Simulation summary

Li$_{2}$CdGeO$_{4}$ (space group I-42m, No. 121) was studied in HSE06, where its computed band gap equals 3.97 eV. Within r²SCAN, ordered ScTe$_{0.5}$Se$_{0.5}$ (space group R3m, No. 160) is found to have a density of 5.43 g/cm³, an energy above competing phases of 43 meV/atom, a cohesive energy of 4.78 eV/atom and a states at Fermi level of 0.12 per eV per atom.